Simulation summary

We ran PBEsol on the band of the Hf-O stretch of OH bonded to Hf (mixed with the bend of OH bonded to Hf; the higher in wavenumber of 2 such; one mode per cell) at the reacting site before the step Hf-O-H* + ZrCl4 → Hf-O-ZrCl3* + HCl (earlier: HfCl4 binds at O-H and loses Cl as HCl, then H2O replaces the grafted group's Cl with OH, releasing HCl (three times)) on α-cristobalite SiO<sub>2</sub>(101) surface with 4.9 single silanol groups per nm² (1.6 nm² per periodic cell) (remark: not checked against measurements; less sure, as it couples to atoms that were held; rough, from few k-points) and found that its infrared band strength per cell, summed over the two in-plane axes is 120 km/mol. We ran rev-vdW-DF2 on the band of the bend of GeH bonded to three Si (2 modes per cell) at the reacting site before the step Br* + H* → HBr(g) (at neighbouring atoms of two dimers in one row (Ge-Br and Ge-H)) on otherwise H-covered Si(001)-2×1 (2.4 nm² cell) (remark: not checked against measurements) and found that its IR intensity per cell with the field normal to the surface is 0.1 km/mol. When the band of the scissor of NH2 bonded to Si (4 modes per cell) at the reacting site before the step N-H* + Hf(NMe2)4 → N-Hf(NMe2)3* + HNMe2 on β-Si3N4(10-10) with 4.5 NH2 and 4.5 NH per nm² (1.3 nm² cell) is calculated with PBEsol (remark: not checked against measurements), the IR intensity per cell with the field normal to the surface is 71 km/mol.